First-principles data

| Crystal | Symmetry | Case | Functional | Remark | Result |
|---|---|---|---|---|---|
| PdNi3GeSi3 | R3 | Zn substituting for Pd, 1 in 4 | HSE06 | - | density of states within about 0.4 eV of the Fermi energy 0.300 states/eV per atom |
| Be₆NiZn(112̄0) | R3̄m, no. 166 | film 3.7 angstroms in thickness | r2SCAN | - | density of states within about 0.2 eV of the Fermi energy 0.333 states/eV per atom |
| InGaNAs | P3m1 | Cd substituting for In, 1 in 9 | r2SCAN | - | energy of substitution 0.57 eV |
| Zr4IrRhCo2 | Amm2 | - | r2SCAN | - | compression modulus 169 GPa |
| δ-AuSn | P6₃/mmc, no. 194 | Au-site W (WAu), 1 in every 16 substituted | HSE06 | - | energy of substitution 2.69 eV |
| Hf₂CrN₃(010) | Immm, no. 71 | film 8.9 angstroms in thickness | r2SCAN | - | γ_surf 1.31 J m-2 |
| Cs₄RbCuO₂Se | P4/mmm, no. 123 | Rb-site Ba (BaRb), 1 in every 4 substituted | r²SCAN+D3(BJ)-ATM | - | net spin magnetization integrated over the cell 0.980 μB; largest atomic spin magnetic moment 0.012 μB |
| Ca₂MnI₆ | - | Mn-site Co (CoMn) in a sheet, 1 in every 4 substituted | HSE06 | - | ionization energy 7.09 eV |
| W₃ReSe₈ | Pmm2, no. 25 | W-site Nb (NbW) (site 3 of 3), 1 in every 6 substituted | LDA | - | density of states within about 0.4 eV of the Fermi energy 0.300 states/eV per atom |
| Zn2SnGeO6 | R3 | - | HSE06 | - | cell volume per atom 10.4 Å^3/atom |
| Zr₄TaS₁₀ | C2/m, no. 12 | ultrathin sheet, 1 layer thick | HSE06+D3(BJ) | doubtful: it includes the strain energy of another functional's geometry | ΔHf -1.56 eV atom⁻¹ |
| Co₄V₂SiGe₃ | Amm2, no. 38 | - | r²SCAN+rVV10 | - | net spin moment 0.59 μ_B/atom |
| Fe₃PtPdNi₇ | Pmm2, no. 25 | neutral vacant Pt site (VPt), 48-atom supercell, referenced to the pure elements | SevenNet-0 (machine-learned potential) | - | defect formation energy 1.58 eV |
| ZrGa₂Al(100) | I4̄m2, no. 119 | film 5.8 angstroms in thickness | r²SCAN+SOC | doubtful: the cell may not be fully relaxed | work function 4.04 eV |
| YCu₄Ga₆ | P6̄m2, no. 187 | Ga-site Al (AlGa) (12-fold site), 1 in every 18 substituted | HSE12s | - | density of states within about 0.4 eV of the Fermi energy 0.281 states/eV per atom |
| SnGe₃Si₉C | Cm, no. 8 | - | r2SCAN | - | mean separation ⟨d⟩ between germanium and its 4 closest neighbors 2.408 Å; mean separation ⟨d⟩ between tin and its 4 closest neighbors 2.542 Å |